Computed values

Q: What does HSE06 on r2SCAN geometries give for an O atom (bonded to 1 In, 1 Ga and 2 Zn; 3.64 Å from the defect) at an O vacancy holding two H (charge +2; as one H on metal and a hydroxyl; the missing O was bonded to 1 In, 1 Ga and 2 Zn; nearest metals Ga at 1.8 Å, Zn at 2.1 Å, In at 2.3 Å, Zn at 2.5 Å and Zn at 3.3 Å) in amorphous InGaZnO4 (cooled at 270 K/ps) (remark: such values missed their lab check; a learned potential made the glass)?
A: The ¹⁷O QCC (C_Q) is 4.07 MHz.